First-principles data

r²SCAN run on BaZr(BO3)2 [C2/c, #15] finished: mass density = 4.77 g/cm^3, energy above the convex hull of competing phases = 74 meV per atom, E_coh = 6.82 eV per atom
r²SCAN+U run on ZnFe(CO3)2 [R-3, #148] finished: total magnetic moment per atom = 0.0 μB per atom